Simulation summary

| Compound | Case | Method | Si–O(leaving group) distance [Å] | Absolute value of the imaginary frequency [cm^-1] |
|---|---|---|---|---|
| the fifth transition state in the aqueous cleavage of the Si-O bond of Si(OSi(OH)3)F2-OSi(OH)3 (a cluster model of SiO2) by F⁻ | 3 further explicit waters, etchant at 1 mol/L, associative path; at this point: Si-O breaks | B3LYP-D4/C-PCM | 2.367 | 44 |